DFT results

We ran r2SCAN+rVV10 on an N atom (in C2H6N; bonded to 2 C, and to 2 Cu of the surface) of reacted Sn(NMe2)4 (split into C6H18N3Sn (on Cu) and C2H6N (on Cu)) on bare Cu(111) (coverage 0.67 per nm²) (remark: other products may be lower) and found that its bond distance R(N–C) is 1.46 angstrom, its length of the shortest bond from nitrogen to surface copper is 2.00 angstrom, its longest adsorbate–surface N–Cu bond is 2.02 angstrom and its vertical position with respect to the top non-H surface atom prior to adsorption is 1.7 angstrom.
When an N atom (in C6H19N3OTa; bonded to 2 C and Ta; one of 3 alike) of the adsorbed product of the step O-Ta(NMe2)4* + H2O → O-Ta(NMe2)3(OH)* + HNMe2 (earlier: Ta(NMe2)5 binds at O-H and loses NMe2 as HNMe2) on Ta₂O₅ (amorphous, 4.7 surface OH per nm²) (adsorbed at a surface density of 0.79 × 10¹⁴ per cm²) is calculated with r2SCAN+rVV10 (remark: one small patch, and a learned potential made the glass; the surface is metastable, as it has a lower form; the product may have lower forms), the bond distance R(N–C) is 1.45 angstrom, the bond distance R(N–Ta) is 1.99 angstrom and the vertical position with respect to the top non-H surface atom prior to adsorption is 2.0 angstrom.